[WC] Ir2SiGeP2 (Pm), 1 + 1 superlattice: ΔEf = -0.58 eV atom⁻¹
[r²SCAN] CsAuSe2 (P4/mbm): direction-averaged hole mass mh (harmonic mean) = 1.105 mₑ
[PBEsol+DMFT] cubic SnAuPd2 (Fm-3m): maximum long-time d-shell magnetic moment in the paramagnetic phase = 0.009 μB, max. instantaneous d moment = 0.671 μB, mass enhancement m*/m = 1.017
[r2SCAN+D3(BJ)] TaSe2, freestanding sheet, bilayer, parallel stacking, Se over Ta: work function φ = 4.77 eV
[r²SCAN] BaSrCaSnO (Pmmm), 3 + 3 superlattice: mean interatomic distance between calcium and its 2 nearest neighbouring atoms = 2.486 Å
[GGA-PBEsol] Ni6SnSb (P-6m2), 1 + 1 superlattice: DOS near EF (about ±0.4 eV) = 0.769 states/eV per atom
[PET-OMat-S (machine-learned potential)] Mg2CrMoN4 (P-6m2), 1 + 1 superlattice: G_Hill = 176.9 GPa, Young's modulus (Voigt–Reuss–Hill average) = 422.5 GPa, maximum zone-centre vibrational frequency of the computational cell = 755.3 cm⁻¹, Hill-averaged Poisson ratio = 0.194, longitudinal sound velocity vl (polycrystalline) = 9.082 km/s, polycrystalline transverse sound velocity = 5.595 km/s
[mBEEF] Pt2Mo-type VNi2 (Immm): ΔEf = -0.26 eV atom⁻¹
[PET-OMAD-S (machine-learned potential)] orthorhombic RuPdBaSiGe (C222), (1+1) SL: B0 = 66 GPa
[GGA-PBEsol] orthorhombic ordered Hf2Zr0.5Ti0.5N (Cmmm), (1+1) SL: V/N = 16.6 Å3/atom
[AK13] trigonal ordered Al0.5Ga0.5N (P3m1), (1+1) SL: effective mass of electrons = 0.29 mₑ
[r2SCAN+D3(BJ)] trigonal ordered SnS0.5Se1.25Te0.25 (P3m1): unit cell dimension a = 3.812 Å, c = 24.95 Å, volumetric mass density = 5.613 g/cm^3, average distance from each atom to its closest neighbor = 2.694 Å, mean interatomic distance between tin and its 6 nearest neighbouring atoms = 2.710 Å
[SevenNet-l3i5 (machine-learned potential)] Ta5Nb5Mn2 (Pmma), 2 + 2 superlattice: V/N = 17.2 Å3/atom
[GGA-PBEsol] trigonal ordered In0.5Ga0.5P (P3m1), (2+2) SL: G_Hill = 39.02 GPa, Young's modulus (Voigt–Reuss–Hill average) = 99.39 GPa, Hill-averaged Poisson ratio = 0.274, estimated Vickers hardness (empirical correlation) = 5.892 GPa, longitudinal sound velocity vl (polycrystalline) = 5.269 km/s, polycrystalline transverse sound velocity = 2.942 km/s
[optPBE-vdW] trigonal VNbTe4 (P-3m1), (1+1) SL: DOS near EF (about ±0.4 eV) = 0.766 states/eV per atom, spin polarization around the Fermi energy = 22.73 %, maximum local spin moment = 1.048 μB
[HSE] tetragonal Lu2SrH8 (P4/mmm): calculated Eg = 0.25 eV
[GGA-PBEsol] CdHgSn2Se2 (Pccm), 1 + 1 superlattice (remark: doubtful): index of refraction n for 589 nm light = 4.051
[HSE] orthorhombic ordered Zr0.5Ti0.5PtSi2 (Amm2), (1+1) SL: V/N = 15.8 Å3/atom
[r²SCAN] tetragonal Ir2CoMo (P4/mmm): ΔEf = -0.11 eV atom⁻¹
[M06] orthorhombic NbBiO4 (Cmc2_1): calculated Eg = 4.43 eV; vs observed: NbBiO4 (phase not stated): band gap 3.5 eV
[GGA-PBEsol] Ti6NiPt (Pm-3), 1 + 1 superlattice: DOS near EF (about ±0.4 eV) = 1.254 states/eV per atom
[r²SCAN] rutile VO2 (P4_2/mnm): calculated Eg = 0.00 eV; vs observed: VO2 (phase not stated): band gap 0.6 eV (approximate value)
[GGA-PBEsol] IrSn4 (Ccce): ΔEf = -0.24 eV atom⁻¹
[PET-OMAD-S (machine-learned potential)] orthorhombic AgPdRhZr (Pmmm): ΔEf = -0.58 eV atom⁻¹